DFT results

1. BaH(NH$_{2}$) [P2$_{1}$/m, #11]: derived from G0W0 with the Bethe-Salpeter equation (from r2SCAN) calculated absolute difference between the optical band gap and 3.9 eV 0.53 eV